Crystal	Space group	Method	Result
Bi7Sb3	R3m	r²SCAN+rVV10	free-carrier plasma energy without interband screening 1.91 eV; energy of the lowest-lying plasmon 14.30 eV; −ε<sub>1</sub>/ε<sub>2</sub> at 633 nm 0.30; solar absorptance of an opaque sample 28 %; visible light transmittance of a 10 nm film 9 %; spectral width of the indefinite-permittivity range 0.00 eV
Ca<sub>4</sub>PdRh	C2/c, no. 15	r2SCAN meta-GGA	average QTAIM charge of Ca 1.19 e; average QTAIM charge of Rh -2.25 e; average QTAIM charge of Pd -2.49 e
CGeZr<sub>2</sub> MAX phase	-	r2SCAN meta-GGA	E<sub>form</sub> -0.90 eV/atom
Ca<sub>2</sub>Pd<sub>2</sub>Si	C2/c, no. 15	r2SCAN meta-GGA	mean atomic volume 20.8 Å^3/atom
CoHfRhZn	F-43m, no. 216	r2SCAN meta-GGA	number of electrons in occupied 3d states per Zn atom 9.9; E<sub>F</sub>-referenced center of mass of the occupied Zn 3d partial DOS -7.04 eV
La8As3Te4S	R-3m	r²SCAN+rVV10	E<sub>F</sub>-referenced center of mass of the occupied As 4p partial DOS -2.67 eV; number of electrons in occupied 5s states per Te atom 1.6; E<sub>F</sub>-referenced center of mass of the occupied Te 5s partial DOS -11.93 eV; number of electrons in occupied 5p states per Te atom 4.4; E<sub>F</sub>-referenced center of mass of the occupied Te 5p partial DOS -3.63 eV; number of electrons in occupied 3p states per S atom 4.5
Ni<sub>5</sub>Pt	Cmmm, no. 65	r2SCAN meta-GGA	E<sub>form</sub> -0.05 eV/atom
PdYZn	P-62m, no. 189	r2SCAN meta-GGA	mean atomic volume 19.5 Å^3/atom
MgO<sub>3</sub>Sn	R3c, no. 161	r2SCAN meta-GGA	DOS effective mass m<sub>d</sub>* of the conduction band 0.33 m₀; effective density of states at the conduction band edge at room temperature 4.7e+18 per cm³; energy difference between the first and second conduction bands 3.85 eV; effective mass of holes 3.0 m₀; valence band DOS mass 9.3 m₀; hole effective density of states (Nv) at room temperature 7.2e+20 per cm³
MgRhSr	P4/nmm, no. 129	r2SCAN meta-GGA	reflectance (λ = 450 nm) 51 %; reflectance (λ = 550 nm) 57 %; reflectance (λ = 633 nm) 55 %; reflectance (λ = 650 nm) 55 %
CaMg<sub>6</sub>Y<sub>3</sub>	P2<sub>1</sub>/m, no. 11	r2SCAN meta-GGA	elastic stiffness constant C<sub>44</sub> 19.6 GPa; elastic stiffness constant C<sub>55</sub> 20.2 GPa; elastic stiffness constant C<sub>66</sub> 27.7 GPa; elastic stiffness constant C<sub>15</sub> -13.0 GPa; elastic stiffness constant C<sub>25</sub> 13.2 GPa; elastic stiffness constant C<sub>35</sub> -1.1 GPa
LaPd2Ag	R-3m	r2SCAN meta-GGA	mean atomic volume 21.4 Å^3/atom